We ran r2SCAN+D3(BJ) on LaH2I (P-3m1) (+1.8% shear strain between [11-20] and [0001]) (remark: without LO-TO splitting) and found that its top optical phonon is 1049 cm⁻¹.